First-principles data

tetragonal Zn3Hg2S4Se (space group I-4m2) by r2SCAN meta-GGA → a 3.961 Å, unit cell dimension c 28.78 Å, density ρ 5.918 g/cm³, avg. NN distance rNN 2.423 Å
trigonal Al5InP2As4 (space group P3m1) by HLE17 → strong-absorption onset (α = 10 μm⁻¹) 2.969 eV, reflectance at 589 nm 25.96 %, n at 589 nm 3.075, extinction coefficient at 589 nm 0.082, n at 193 nm 1.788, extinction coefficient at 193 nm 2.673
tetragonal copper tin oxide (CuSn3O4) (space group P4mm), +2% equibiaxial strain in (001) by r²SCAN+rVV10 → a 3.873 Å, unit cell dimension c 17.59 Å, density ρ 6.085 g/cm³, avg. NN distance rNN 2.134 Å, minimum distance from Cu to its nearest neighbors 1.958 Å, longest Cu bond length in the first coordination shell 1.967 Å
BaSrHfS4 (space group Cmmm) by AK13 (remark: doubtful) → conduction-band effective mass 0.35 m0
orthorhombic cadmium zinc tin oxide (CdZnSnO4) (space group Pmma), uniaxial strain ε = -2% along [001] by r2SCAN meta-GGA → longest Sn bond length in the first coordination shell 2.147 Å, mean transverse strain ε_trans 0.717 %
Ta2Se3 (space group P21/m), +0.5% uniaxial strain along [100] by r2SCAN meta-GGA → volume 20 Å³ per atom
orthorhombic lanthanum scandium oxide (LaSc3O6) (space group Imm2), -1% equibiaxial strain in (010) by mBJ → calculated VBM–CBM gap 4.3 eV
orthorhombic molybdenum hexafluoride, under uniaxial strain of +1.5% in the [001] direction, other dimensions fixed by HSE06+D3(BJ) → calculated smallest valence-to-conduction band gap at the same k-point 5.793 eV
rhombohedral intermetallic FeCo5Pd (space group R3m) by EAM (force field) → volume 12 Å³ per atom
triclinic C6H8In2O4 (space group P-1) by r²SCAN+D3(BJ) → conduction-band effective mass 0.72 m0
cubic AgTlGeF6 (space group F-43m) by DFT-LDA → volume 16 Å³ per atom
cubic intermetallic LiAg3 (space group Pm-3m) by r2SCAN meta-GGA → volume 17 Å³ per atom